Simulation summary

Hf10Ga6C (space group P-31m) by r2SCAN meta-GGA => mean atoms-in-molecules (AIM) basin volume for Hf 16.1 Å^3, mean atoms-in-molecules (AIM) basin volume for Ga 22.9 Å^3, mean atoms-in-molecules (AIM) basin volume for C 14.4 Å^3
Ba2Pd6GeB (space group R-3m) by r2SCAN meta-GGA => electric field gradient Vzz at Ba -2.73 ×10²¹ V/m², (Vxx − Vyy)/Vzz at the Ba site 0.00, Ba quadrupolar coupling constant CQ (absolute value) 15.6 MHz, highest-frequency Ba NQR line 7.79 MHz, electric field gradient Vzz at Pd -6.87 ×10²¹ V/m², (Vxx − Vyy)/Vzz at the Pd site 0.25
Zr4TcZn3 (space group P4/mmm) by r2SCAN meta-GGA => spectral position of the reflectivity minimum 420 nm, dip reflectivity R_dip 49 %
RbKTiO3 (space group P2_1/m) by r2SCAN meta-GGA => atomic volume 16.6 Å³ per atom
Zr2CoNi9 (space group P4/mmm) by r2SCAN meta-GGA => 4d-projected electron count per Zr site in the occupied bands 3.3, barycentre of the filled part of the Zr 4d band referenced to the Fermi energy -3.27 eV, 3d-projected electron count per Co site in the occupied bands 7.6, barycentre of the filled part of the Co 3d band referenced to the Fermi energy -3.20 eV, 3d-projected electron count per Ni site in the occupied bands 8.8, barycentre of the filled part of the Ni 3d band referenced to the Fermi energy -2.18 eV
LaIn2Sn2 (space group Cmcm) by r2SCAN meta-GGA => 5p-projected electron count per In site in the occupied bands 1.8, barycentre of the filled part of the In 5p band referenced to the Fermi energy -3.52 eV, 5s-projected electron count per Sn site in the occupied bands 1.5, barycentre of the filled part of the Sn 5s band referenced to the Fermi energy -6.88 eV, 5p-projected electron count per Sn site in the occupied bands 2.4, barycentre of the filled part of the Sn 5p band referenced to the Fermi energy -2.33 eV
Sc2Sb (space group I4/mmm) by r2SCAN meta-GGA => Curie temp. 274 K, mean-field critical temperature 542 K, Curie-Weiss temperature θCW 509 K, bandwidth of spin-wave excitations 1020 meV
CuAg2Au (space group P4/nmm) by r2SCAN meta-GGA => nearest-neighbour Cu–Au distance 2.65 Å, nearest-neighbour Cu–Ag distance 2.68 Å, Ag–Ag nearest-neighbor distance 2.89 Å
Ag3TeS3Cl (space group R3m) by HSE06 hybrid DFT => calculated VBM–CBM gap 2.25 eV
LaTa4O12 (space group Im-3m) by r2SCAN meta-GGA => mean atoms-in-molecules (AIM) basin volume for La 16.9 Å^3, mean atoms-in-molecules (AIM) basin volume for Ta 9.0 Å^3, mean atoms-in-molecules (AIM) basin volume for O 15.2 Å^3
Ag10Ge3S11 (space group P-1) by r2SCAN meta-GGA => DOS-weighted average of E − E_VBM over occupied S 3p states -3.22 eV
BaCo(SeO3)2 (space group Pnma) by r2SCAN+U => B/G 2.03, longitudinal speed of sound 4.35 km s⁻¹, shear-wave speed cs 2.37 km s⁻¹, average speed of sound 2.64 km s⁻¹, Debye temperature (ΘD) 318 K, amorphous limit of the lattice thermal conductivity 0.83 W/(m·K)
LiYMgCl6 (space group P-31c) by r2SCAN meta-GGA => mean atoms-in-molecules (AIM) basin volume for Li 4.2 Å^3, mean atoms-in-molecules (AIM) basin volume for Y 13.9 Å^3, mean atoms-in-molecules (AIM) basin volume for Mg 5.5 Å^3, mean atoms-in-molecules (AIM) basin volume for Cl 31.8 Å^3
LaSnS (space group P4/nmm) by r2SCAN+rVV10 => mean atoms-in-molecules (AIM) basin volume for La 21.8 Å^3, mean atoms-in-molecules (AIM) basin volume for Sn 29.7 Å^3, mean atoms-in-molecules (AIM) basin volume for S 27.9 Å^3
Na2Cu2TeSe (space group P-6m2) by r2SCAN meta-GGA => bandgap (r2SCAN, SOC not included) 0.10 eV
BaRh2InGa (space group P4/nmm) by r2SCAN meta-GGA => bulk elastic modulus 87 GPa